Simulation summary

Task: estimate the HSE06-D3(BJ)//r²SCAN+rVV10 result for the reaction O-H* + RuCpEt(CO)2 → O-Ru(C5H5)(CO)2* + C2H6 (RuCpEt(CO)2 = dicarbonyl(cyclopentadienyl)(ethyl)ruthenium) on amorphous WO3 slab with a surface OH density of 4.1 per nm², modeling the native oxide on tungsten (A = 1.46 nm² per cell) (remark: not checked against measurements; one patch of a glass that a learned potential made).
Answer: reaction energy (from the separated reactants to the adsorbed products) -2.06 eV, reaction energy (from the separated reactants to the separated products) -1.70 eV and desorption energy of the gaseous product 0.35 eV

Q: What does ωB97M-V/SMD//B3LYP-D4 give for the third intermediate in the aqueous cleavage of the Si-Sn bond of SiH3-SnH3 (a cluster model of SiGeSn) by HF2⁻ (3 further explicit waters, etchant at 1 mol/L, associative path; at this point: with the bond broken and a new group on the center)?
A: The intrinsic atomic orbital charge on the central Si is 1.10 e and the intrinsic atomic orbital charge on the leaving Sn is -0.19 e.